Calculated properties

Task: estimate the DFT (PBEsol) result for Ta4WCrZr2C8 in P-1 (-3% biaxial strain in the (001) plane).
Answer: net magnetic moment 0.09 μB per atom

Task: estimate the r2SCAN meta-GGA result for Al3Fe5 in Cmmm (-0.75% uniaxial strain along [001]) (remark: doubtful: it relaxed to a cell whose proportions differ from the given one's by over 8%).
Answer: net magnetic moment 1.49 μB per atom

Q: What does mTASK give for Ga2NiO4 in Imma?
A: The net magnetic moment is 0.29 μB per atom.

Q: What does r2SCAN meta-GGA give for Pt7MnSi2 in I4/mmm (-3% uniaxial strain along [001])?
A: The net magnetic moment is 0.46 μB per atom.